{"formula": "tantalum palladium antimonide (Ta2PdSb3)", "sg": "#115", "xc": "DFT (LDA)", "computed band-gap energy [eV]": 0.00}
{"formula": "Zn3Hg3Se4Te2", "sg": "#156", "xc": "HSEsol", "computed band-gap energy [eV]": 0.44}
{"formula": "Nb6Cr intermetallic", "sg": "#12", "case": "(010) in-plane biaxial strain of +3%", "xc": "TM", "computed band-gap energy [eV]": 0.00}
{"formula": "Sb2AsS2", "sg": "#12", "case": "+2.25% (001) biaxial strain, out-of-plane dimension fixed", "xc": "HSEsol", "computed band-gap energy [eV]": 0.63}
{"formula": "zirconium niobium selenide (ZrNb3Se8)", "sg": "#166", "case": "(0001) in-plane biaxial strain of -1.2%", "xc": "DFT-HSE06", "computed band-gap energy [eV]": 0.00}
{"formula": "FeBi2F8", "sg": "C2/m", "case": "+1.5% biaxial strain in the (001) plane, other dimensions held", "xc": "r2SCAN0", "computed band-gap energy [eV]": 4.27}
{"formula": "HfTiMoPd intermetallic", "sg": "#99", "xc": "DFT (LDA)", "computed band-gap energy [eV]": 0.00}
{"formula": "tin telluride (SnTe2)", "sg": "#140", "xc": "DFT-PBEsol", "computed band-gap energy [eV]": 0.00}